First-principles data

1. Ni6CuAl in P4/mmm, no. 123, (111) face: r²SCAN γ_surf 2.27 J/m²
2. Tm2Si2O7 in C2/m, no. 12: r²SCAN mass per unit volume 6.09 g/cc, E_hull (compound itself excluded from the hull) -26 meV/atom; vs experiment: density 5.82 g/cm³ (type C (monoclinic), powder, 293 K, pycnometer)
3. Ag4Cd3Sn2Se9 in P1, no. 1: r2SCAN+rVV10 net magnetization 0.00 μB per atom
4. Al2SiSe in I-42d, no. 122: the study of doping limits (r2SCAN, against HSE06's band edges) n-type doping limit (E_CBM − EF) -0.09 eV, p-type pinning level E_pin − E_VBM 0.62 eV, larger of the doping-limit offsets EC − E_lim(n) and E_lim(p) − EV 0.62 eV